Calculated properties

[PBEsol] polar orthorhombic (Pca21) HfO2 with Si on 6.25% of the cation sites, (111) film at -2% biaxial strain, one quasi-random Hf30Si2O64 cell, single domain, axis 1 the long one and 3 along the polarization as counted from fluorite (remark: not checked against measurements): stiffness tensor element c44 = 84 GPa, stiffness tensor element c55 = 45 GPa, stiffness tensor element c66 = 110 GPa
[r2SCAN-D4//ωB97X-D3(BJ)] gas-phase oxidative addition of NH3 to CuCl to form CuH(NH2)Cl (remark: the same calculation in ωB97M-V missed its lab check on activation energies): TS enthalpy relative to isolated reactants (triplet surface, T = 298 K) = 193.5 kJ mol⁻¹
[r²SCAN] amorphous InGaZnO4 with a low mass density of 4.75 g cm⁻³, Ga atom (bonded to 4 O; 2.68 Å from the defect) at an O vacancy (charge 0; the missing O was bonded to 1 In and 2 Ga; nearest metals Ga at 1.5 Å, In at 1.9 Å, Ga at 2.7 Å, Zn at 3.2 Å and Zn at 3.3 Å) (remark: such values missed their lab check; a learned potential made the glass): gallium-71 quadrupolar coupling C_Q = 28.6 MHz, quadrupolar asymmetry parameter η_Q = 0.34
[r²SCAN] (111)-oriented ZrC surface (space group Fm-3m), 16.3 Å slab, with a stepped cut in a cell of 6.66 × 6.66 Å at 60° (remark: may depend on the slab's thickness; r2SCAN probably overstates the clean faces' magnetism): electron work function = 4.5 eV; vs experiment: ZrC (Fm-3m): work function = 3.8 eV
[PBE0-D3(BJ)//ωB97X-D3(BJ)] gas-phase dissociative ionization e⁻ + AlMeF2 → AlF2 + CH3⁺ + 2 e⁻ (remark: not checked against measurements): thermochemical threshold E_th(0 K) = 13.49 eV
[DD-PBE0 on HSE06 geometries] β-Si3N4, Sn substitutional on Si (Sn_Si), charge -1, spin 1/2, about Cs symmetry, nucleus: Si with 4 N at 1.68 to 1.76 Å, 3.07 Å from the atom with the most spin, mean of 2 alike (remark: this charge is never the stable one): Voronoi atomic spin population ρ = 0.003 electrons
[harmonic transition-state theory on optB88-vdW//rev-vdW-DF2] reaction star-C4* → CCC* + C* on Al-terminated θ-CuAl2(001), star-C4: three bare carbon atoms around a fourth (remark: the same calculation in rev-vdW-DF2 missed its lab check on barriers; the surface itself rearranges): decadic logarithm of the forward rate coefficient in s⁻¹ at 200 °C = 7.4, decadic logarithm of the forward rate coefficient in s⁻¹ at 300 °C = 8.4, decadic logarithm of the forward rate coefficient in s⁻¹ at 400 °C = 9.1, log10 of the reverse rate constant in s⁻¹ at 300 °C, per site at unit coverages = -1.3
[optB88-vdW//rev-vdW-DF2] CHCHC on Si-terminated C54-TiSi2(111) (remark: the same calculation in rev-vdW-DF2 missed its lab check): ΔE_form (ref. CH4(g) and H2(g)) = 3.62 eV
[HSE06 ΔSCF on r2SCAN+rVV10 geometries] bare Si(100) slab with p(2×2) dimer buckling, C atom (bonded to 3 H and B; one of 3 alike) of intact adsorbed BMe3, coverage 0.85 per nm² (remark: its lab check passed, but had no case like this; at best metastable, as a reacted form is lower): C 1s core-electron binding energy (CEBE) from the adsorbate-free substrate's vacuum level on a scale anchored to one measured line = 287.59 eV
[RPBE//rev-vdW-DF2] reaction chd* → cyclo[CH2CHCHCHCHCH]* + H* on Ru(0001) precovered with 9.8 O per nm², 1.02 nm² cell, chd: 1,3-cyclohexadiene (remark: not checked against measurements; the layer rearranges into a higher form than its reference, and a lower one may exist; an adsorbed state may be short-lived): reaction energy relative to isolated adsorbed species, without coadsorbate interactions = 0.01 eV
[r2SCAN-D4//ωB97X-D3(BJ)] the gas-phase dissociative ionization e⁻ + BMe2(OH2) → BMe(OH2)⁺ + CH3 + 2 e⁻ (remark: not checked against measurements): thermochemical threshold E_th(0 K) = 9.46 eV
[transition-state theory on HSE06-D3(BJ)//r2SCAN+rVV10] amorphous SiO2 film surface with an areal OH density of 4.1/nm², reaction O-[C3H9Si]* + Ru(dmpd)2 → O-Ru(dmpd)* + [C3H9Si]dmpd (Ru(dmpd)2 = bis(2,4-dimethylpentadienyl)ruthenium) at a full inhibitor layer of (dimethylamino)trimethylsilane (bound by SiMe3(NMe2) + H* → SiC3H9* + C2H7N; 2.8 per nm²), 1.45 nm² cell, gas at 10 Pa (remark: not checked against measurements; from a constrained structure, not a true saddle; one patch of a glass that a learned potential made; the final products' energy is unknown; the slab has a lower form; with estimated vibrations): log10(net TOF / s⁻¹) at 150 °C, without competing reactions = -53.1, log10(net TOF / s⁻¹) at 250 °C, without competing reactions = -43.3, log10(net TOF / s⁻¹) at 350 °C, without competing reactions = -36.6
[PBE0-D3(BJ)//ωB97X-D3(BJ)] the gas-phase ion-pair formation e⁻ + AsH2(iPr) → AsH(iPr)⁺ (rearranged) + H⁻ + e⁻ (remark: not checked against measurements): thermochemical threshold E_th(0 K) = 10.14 eV
[r2SCAN (VASP)] Ag (space group Fm-3m), Ag-site Cd at the (111) ISF: Bader charge of Cd at the site nearest the fault plane = 0.3 e, distance from Cd on the site closest to the fault plane to its nearest Ag neighbor = 2.916 Å, Cd off-site displacement (site nearest the fault plane) = 0.00 Å, cadmium Bader net charge away from the fault (bulk-like site) = 0.3 e, d_min(Cd–Ag) far from the fault = 2.919 Å, off-site shift Δr(Cd) at a site remote from the fault = 0.00 Å
[r2SCAN+rVV10] SiH2(NMe2)2 adsorbed on bare Ge(100), with buckled dimers (p(2×2)), coverage 0.78 per nm², intact: substrate deformation energy E_def,sub = 0.50 eV, ΔE_def of the adsorbate = 0.72 eV, interaction energy between the distorted adsorbate and distorted surface = -2.84 eV, nonlocal dispersion component of E_ads = -0.63 eV
[scalar-relativistic r2SCAN] isolated neutral Te–Ba atom pair, lowest electronic state found, spin-unrestricted: net number of unpaired electrons at 1.6 Å = 2, net number of unpaired electrons at 1.8 Å = 2, net number of unpaired electrons at 2 Å = 0.00, net number of unpaired electrons at 2.2 Å = 0.00, net number of unpaired electrons at 2.4 Å = 0.00, net number of unpaired electrons at 2.6 Å = 0.00